First-principles data

Within DFT (PBEsol), ordered Hg₀.₂₅Zn₀.₇₅Se (R3m, rhombohedral) is found to have a calculated band gap of 0.17 eV.

Within DFT (PBEsol), HgSiF₆ (R3̄, rhombohedral) (on the lattice of HgGeF6) (remark: without LO-TO splitting) is found to have a highest zone-center phonon of 662 cm⁻¹.

ZnIn4P4S (R3m) was studied in HSE06 hybrid DFT, where its calculated smallest direct gap equals 1.374 eV.

Within r2SCAN meta-GGA, Cs2SrOsO6 (Fm-3m) is found to have a formation energy of -1.85 eV per atom.

Au₃Cu₅ (Cmmm, orthorhombic) (+2.4% biaxial strain in the (001) plane) was studied in r²SCAN+SOC, where its volume equals 13.9 Å³ per atom.

Within optB88-vdW, AlAsGeSe (P3m1, trigonal) is found to have a hole mass (harmonic mean over directions) of 0.276 m_e, a shear modulus (Hill average) of 19.69 GPa, a Young's modulus (Hill average) of 49.03 GPa, an elastic constant C11 of 103.1 GPa and an elastic constant C12 of 23.05 GPa.

Within DFT (PBEsol), InAlO₃ (R3̄, rhombohedral) is found to have a hole mass (harmonic mean over directions) of 2.026 m_e, a shear modulus (Hill average) of 91.16 GPa, a Young's modulus (Hill average) of 237.2 GPa, an elastic constant C11 of 352.4 GPa and an elastic constant C12 of 152.4 GPa.

Ga5B3As8 (R3m) was studied in GW (G₀W₀@PBE), where its calculated band gap equals 0.86 eV.

HfSiC₂ (P6₃mc, hexagonal) was studied in MS-PBEl, where its volume equals 13.2 Å³ per atom.

Within DFT-LDA, ScInN2 (P4/nmm) (remark: doubtful: it includes the strain energy of another functional's geometry) is found to have a formation energy of -1.12 eV per atom.

ordered KLiSe₀.₅Te₀.₅ (P4mm, tetragonal) (-1.2% uniaxial strain along [110]) was studied in PET-OMat-S (machine-learned potential), where its energy relative to the unstrained cell equals 0.492 meV/atom and its uniaxial stress, positive in tension equals -0.472 GPa.

Within AM05, Ge₄C (R3m, rhombohedral) (+3% biaxial strain in the (0001) plane, other dimensions held) is found to have a density of states within about 0.2 eV of the Fermi level of 0.112 states/eV per atom.